{"compound": "a-InGaZnO4", "system": "In atom (bonded to 6 O; 2.93 Å from the defect) at interstitial H (charge +1; as a hydroxyl; nearest metals Ga at 2.3 Å, Zn at 2.6 Å, In at 2.8 Å, In at 2.9 Å and In at 3.0 Å)", "method": "r2SCAN", "remark": "such values missed their lab check, which had only other elements; a learned potential made the glass; includes a lasting rearrangement of the glass", "¹¹⁵In NMR quadrupolar coupling parameter C_Q [MHz]": -144, "quadrupolar asymmetry": 0.76}
{"compound": "pristine α-Al2O3(0001)", "system": "C atom (bonded to 3 H and N; one of 4 alike) of intact adsorbed W(NtBu)2(NMe2)2, areal coverage of 0.73 per square nanometer", "method": "PBEsol ΔSCF on r²SCAN+rVV10 geometries", "remark": "its lab check passed, but had no case like this", "BE(C 1s) relative to E_vac of the surface prior to adsorption (single-line experimental calibration) [eV]": 290.78}
{"compound": "clean TiN(100) surface", "system": "reaction Ru(tmm)(CO)3 → Ru(tmm)(CO)2* + CO* (Ru(tmm)(CO)3 = tricarbonyl(trimethylenemethane)ruthenium) at a full inhibitor layer of CF3COOH (bound by CF3COOH → C2O2F3* + ½ H2; 5.6 per nm²), less one molecule per cell,, slab cell with a surface area of 1.78 nm²", "method": "optB88-vdW//r²SCAN+rVV10", "remark": "not checked against measurements; from a constrained structure, not a true saddle; its electronic state is in doubt", "Ea from the adsorbed state [eV]": 1.15}
{"compound": "magnesium and vanadium co-doped zinc blende AlN, 16.7 at.% Mg and 8.33 at.% V on the cation sublattice", "system": "zero stress, one Al36Mg8V4N48 special quasirandom structure (SQS)", "method": "r²SCAN+rVV10", "average Bader charge per Al atom [e]": 2.49, "average Bader charge per V atom [e]": 1.99, "average Bader charge per Mg atom [e]": 1.69, "average Bader charge per N atom [e]": -2.31}
{"compound": "gas-phase reaction Sn(OMe)4 + H2S → Sn(OMe)3(SH) + MeOH", "method": "PBE0-D3(BJ)", "remark": "not checked against measurements", "reaction enthalpy at 298 K [kJ mol⁻¹]": -47.9, "reaction entropy at a temperature of 298 K and a pressure of 1 bar [J/(mol K)]": 24}
{"compound": "WF6 on the siloxane-terminated α-quartz SiO2(0001) surface", "system": "intact molecule, surface coverage 0.70 nm^-2", "method": "ωB97M-V//r²SCAN+rVV10", "remark": "not checked against measurements", "adsorption energy (negative if bound) [eV]": -0.28}
{"compound": "ZB InP", "system": "As_In, charge +2, atom: As with 4 P at 2.37 Å, part of the defect", "method": "HSE06 ΔSCF on r²SCAN geometries", "remark": "such values missed their lab check; one k-point can split like atoms by about 0.3 eV", "As 3d XPS chemical shift vs. As on the In site (q = 0) [eV]": 1.73}
{"compound": "dissociative (e,2e) ionization of gas-phase Si(NH3) to NH3⁺ and neutral Si", "method": "ωB97M-V//ωB97X-D3(BJ)", "remark": "not checked against measurements", "thermochemical threshold at 0 K [eV]": 11.02}